{"formula": "chromium hydride CrH3", "sg": "Pm-3m, #221", "xc": "rMS-RPBEl", "volume [Å³ per atom]": 5.3}